First-principles data

Calculations on a (211)-oriented RhAs₃ surface [Im-3, No. 204] (As termination above As and As) with r2SCAN meta-GGA yield a work function Φ of 5.0 eV. With r2SCAN meta-GGA, we obtain for the (100) surface of Ca5In2N4 [Cmce] (ending in Ca5In2N4 over Ca5In2N4) a work function Φ of 2.9 eV. Calculations on a (001)-oriented YAuAl surface [Pnma, No. 62] (Y termination above Au) with r2SCAN meta-GGA yield a work function Φ of 3.2 eV. Calculations on a (101)-oriented UPb surface [I4₁/amd, No. 141] (Pb termination above U) with r2SCAN meta-GGA yield a work function Φ of 3.9 eV.